Simulation summary

Q: What does r2SCAN give for hexagonal Mn5Si3?
A: The formation enthalpy is -0.4 eV/atom.
In experiments on it, the formation enthalpy is -48 kcal/mol (D88, 298 K).

Q: What does r²SCAN+rVV10 give for Y3Ag3Bi4 (P3m1) (no spin)?
A: The formation enthalpy is -0.5 eV/atom.

Task: estimate the r2SCAN result for triclinic ordered Bi6W0.5Mo1.5TeO18 (P1).
Answer: formation enthalpy -1.6 eV/atom

Q: What does rev-vdW-DF2 give for CaTa2N4 (R-3m)?
A: The formation enthalpy is -1.1 eV/atom.